Simulation summary

Cu<sub>5</sub>Cr (C2/m); optB88-vdW; volume 12 Å³ per atom